Computed values

Q: What does r²SCAN give for D019 WIr3 (P6_3/mmc, no. 194)?
A: The computed band gap is 0.0 eV.

Q: What does HSE give for Ir3Te2I5 (P-1, no. 2)?
A: The computed band gap is 1.6 eV.

Q: What does r²SCAN+rVV10 give for Rb2S2 (P-62m)?
A: The computed band gap is 1.8 eV.

Q: What does r²SCAN+U give for Ni3OsO6 (R3, no. 146)?
A: The computed band gap is 0.0 eV.

Task: estimate the r²SCAN result for RhSb2 (Pa-3, no. 205).
Answer: computed band gap 0.0 eV

Task: estimate the HSEsol result for MgAl2Te4 (I-4, no. 82).
Answer: computed band gap 2.9 eV

Task: estimate the HSE result for Ti2O3(SO4) (P6_222, no. 180).
Answer: computed band gap 4.5 eV

Task: estimate the r²SCAN+rVV10 result for Li7Ag5S6 (C2, no. 5).
Answer: computed band gap 2.1 eV

Q: What does HSE give for NbTeI3 (P2/c, no. 13)?
A: The computed band gap is 1.2 eV.

Task: estimate the HSE result for NaNbTe2 (P63/mmc).
Answer: computed band gap 0.9 eV

Q: What does HSE give for BaMg2Si2 (I4/mmm, no. 139)?
A: The computed band gap is 0.0 eV.

Q: What does HSE give for KGeBr3 (P2_1/m, no. 11)?
A: The computed band gap is 3.8 eV.